Calculated properties

At the MS1 level, ZnMgS₂ (space group P3m1) ([11̄00] axis strained uniaxially by +2%) shows a ΔE vs. the undeformed cell of 2.397 meV atom⁻¹ and a uniaxial stress σ (positive in tension) of 1.757 GPa.